Simulation summary

## BaSc2HfO6 (R32)
DFT (PBEsol) results
mean atomic volume: 12.9 Å^3/atom

## Se5Te4 (P1, triclinic), under biaxial strain of -0.75% in the (100) plane
DFT (PBEsol) results
mean atomic volume: 27.4 Å^3/atom

## Br3Cl3Cs2Tl2 (Fmm2, orthorhombic), uniaxial [010] strain of -0.8%
DFT (r2SCAN) results
mean atomic volume: 37.2 Å^3/atom

## Ca2EuNi6Zn9 (P6/mmm, hexagonal)
PBE+U results
mean atomic volume: 16.1 Å^3/atom